When Ir5Ta4 (space group No. 139) is calculated with TM, the DOS near EF (about ±0.4 eV) is 0.641 states/eV per atom.
When neutral interstitial silver (Ag_i) in CuAg3Au12 (space group No. 123) (32-atom cell) is calculated with r²SCAN, the DOS near EF (about ±0.4 eV) is 0.258 states/eV per atom.